First-principles data

- Sr3Cu2O5 (Immm): r²SCAN+U largest atom-resolved magnetic moment 0.54 Bohr magnetons, saturation magnetisation μ_0M_s 0.00 T, E(lowest non-FM order) − E(FM) -143 meV per magnetic atom
- CePd6O8 (Fm-3m): DFT-HSE06 calculated minimum vertical gap between the valence and conduction bands 2.54 eV
- Al10Si2O19 (Pm): DFT-r2SCAN enthalpy of formation -3.18 eV per atom
- Be3SiAs2Te2 (P-4m2), temperature: 300, grain: 100: r²SCAN+rVV10 κ_L along the highest-κ direction at 300 K (r2SCAN, BTE) 79.17 W/(m·K), r2SCAN-BTE orientationally averaged lattice thermal conductivity at 300 K in the isotopically pure limit 89.99 W/(m·K), τ_4ph⁻¹/τ_tot⁻¹ for heat-carrying modes (r2SCAN-BTE, T = 300 K) 11.5 %, mean free path above which phonons carry half of the heat at 300 K (Boltzmann transport, r²SCAN) 197.2 nm, r2SCAN phonon thermal conductivity in the a direction at 300 K from Boltzmann transport theory 79.17 W/(m·K), component of the lattice thermal conductivity tensor along b at 300 K (DFT-r2SCAN, BTE) 79.17 W/(m·K)
- Nb6PbTe (P4/nmm): r²SCAN+rVV10 cell volume per atom 20.0 Å^3/atom
- Re2CoGaGe4 (Pnn2): DFT-PBEsol magnetic moment 0.00 μB/atom
- SrCa3Sn4O12 (Pm): r²SCAN, Reuss's bound at 300 K bulk modulus in the Reuss approximation at T = 300 K from the r2SCAN meta-GGA 157.7 GPa
- NbSI3 (Pna21): r²SCAN+D4 G 6 GPa, modulus of elasticity in tension 14 GPa
- In3O (P-3m1): anisotropic Eliashberg theory in r²SCAN r2SCAN superconducting critical temperature from the anisotropic Eliashberg equations with any spin–orbit coupling (SOC) correction applied 3.8 K
- TiWSi4 (P4/mmm): DFT-PBEsol magnetic moment 0.00 μB/atom
- Hf2Ni (I4/mcm): DFT-r2SCAN magnetic moment 0.00 μB/atom
- BaPbNbVO6 (F-43m): DFT-r2SCAN magnetic moment 0.00 μB/atom